Within optB88-vdW//rev-vdW-DF2, the reaction NiCp2* → Ni(Cp)* + (Cp)* on Ni/Si-terminated NiSi(111) precovered with 1.3 (Cp) per nm² (1.54 nm² cell) (remark: the same calculation in rev-vdW-DF2 missed its lab check on clean surfaces' barriers; any barrier to entering the layer is left out; the saddle is mainly another motion than the bond's breaking) is found to have an E_TS − E(gas-phase reactant) of -0.64 eV. Within PBEsol on HSE06 geometries, C on O's site next to Sc on Hf's site in HfO2 (Pca21) (charge 0, spin 1/2, on the O site with 3 Hf at a mean 2.10 Å, about C1 symmetry, nucleus: Hf with 6 O at 2.08 to 2.31 Å and 1 C at 2.35 Å, 2.35 Å from the atom with the most spin) (remark: this charge is never the stable one; the electron may be partly the host's own) is found to have a net spin within the atom's Voronoi cell of 0.066 electrons. Within r²SCAN+rVV10 on rev-vdW-DF2 geometries, an ordered monolayer of the carboxylic acid C12H22O2 (R-COOH → RCOO* + ½ H2, R = undec-10-enyl) on bare Ta(110) substrate (4.35 molecules per nm², 1 per cell) (remark: not checked against measurements; a carboxylate has bent over, and binds through its carbon too) is found to have an energy of reaction per attached molecule starting from the unfunctionalised substrate and the gas (negative if downhill) of -4.53 eV. Within HSE, a substitutional rhodium impurity at the germanium site (Rh_{Ge}) in rutile germania (P42/mnm) (net spin 2 μB at charge +1 and 1 μB at charge 0) (remark: such values missed their lab check) is found to have a full width at half maximum of the emission band at 0 K for electron capture at charge +1 of 0.55 eV. An In atom (with a share of the trapped electrons; neighbours O at 2.08, 2.17, 2.29 and 2.38 Å; nearest metal Ga at 2.71 Å; 4.93 Å from the defect) at interstitial H (charge -1; as a hydroxyl; nearest metals Ga at 2.4 Å, Ga at 2.5 Å, In at 3.1 Å, Ga at 3.3 Å and Ga at 3.3 Å) in amorphous In-Ga-Zn oxide (In:Ga:Zn = 1:2:1) was studied in LAK on r²SCAN geometries (remark: such values missed their lab check, which had only other elements; a learned potential made the glass; metals trap two of the electrons, and in HSE06 such forms are almost never as stable as charge +1; includes a lasting rearrangement of the glass), where its ¹¹⁵In nuclear quadrupole coupling constant (C_Q) equals -286 MHz and its EFG asymmetry parameter η equals 0.59. The recoil ejection of SiCl from the surface of β-Si3N4(0001) with 6.0 Cl per nm² alongside 6.0 NH per nm² (kick along the outward normal to the group SiCl as a whole, which has 3 Si-N bonds to the surface and whose Si lies 1.80 Å below the highest atom, 1.50 nm² cell at 0 K) was studied in r²SCAN molecular dynamics (remark: not checked against measurements; a weaker kick already tears the group apart; the threshold for a recoil of one of its atoms alone could be quite different), where its threshold recoil energy (at which the Si leaves as Si) equals 32.3 eV. Within r²SCAN+rVV10, the band of the antisymmetric C-H stretch of CH3 bonded to C (2 modes per cell) at the reacting site before the step O-Ru(EtCp)* + N2H4 → O-Ru(NHNH2)* + EtCpH (earlier: Ru(EtCp)(dmpd) binds at O-H and loses dmpd as Hdmpd; dmpd = 2,4-dimethylpentadienyl) on (101)-oriented alpha-cristobalite SiO2 with 4.9 Q3 Si-OH surface sites per nm² (1.6 nm² cell) (remark: such values missed their lab check in r2SCAN+rVV10) is found to have a harmonic wavenumber of the lowest mode in the band of 3094 cm-1, a maximum harmonic wavenumber among the band's modes of 3113 cm-1, a harmonic frequency ω seen with the IR field perpendicular to the surface plane of 3094 cm-1 and a band position (harmonic, electric vector parallel to the surface) of 3112 cm-1. Within ωB97M-V/C-PCM//B3LYP-D4, the hydrolytic cleavage in water of the silicon–fluorine bond on a halogen-etched silicon surface modeled as a Si(SiH3)3–F cluster (6 further explicit waters, in pure water, associative path) (remark: this method missed its lab check; in ωB97M-V/SMD it lies below a neighboring minimum, so is no barrier from that side) is found to have a ΔG_TS1 referenced to the separate reactants (Si–O bond making and H transfer, T = 25 °C) of 62.5 kJ mol⁻¹.